G0W0 from r²SCAN predicts that CuAsTe (Pnma) has a lifetime of electrons at 2 eV by G0W0 of 8.9 fs, an inelastic mean free path of electrons at 2 eV by G0W0 of 3.1 nm, an inelastic mean free path of electrons at 5 eV by G0W0 of 1.6 nm, a lifetime of holes at 2 eV by G0W0 of 6.0 fs and an inelastic mean free path of holes at 2 eV by G0W0 of 1.69 nm.